{"compound": "Co3Ni2Ir3", "space_group": "C2/m", "method": "DFT (r2SCAN)", "K_0 [GPa]": 221}
{"compound": "InF4", "space_group": "C2/m", "method": "r²SCAN+rVV10 shifted to the HSE06 gap", "refractive index in the long-wavelength limit": 1.42, "electronic contribution to the dielectric constant": 2.03, "refractive index n (λ = 589 nm)": 1.43, "Δn (long-wavelength limit)": 0.102, "double refraction for 589 nm light": 0.107, "reciprocal dispersive power": 74}
{"compound": "Pd5In3", "space_group": "Cmmm", "method": "DFT (r2SCAN)", "formation energy [eV/atom]": -0.57}
{"compound": "W2Pd9Cu", "space_group": "P4/mmm", "method": "DFT (r2SCAN)", "max. atomic-sphere spin moment m_s [μ_B]": 0.36}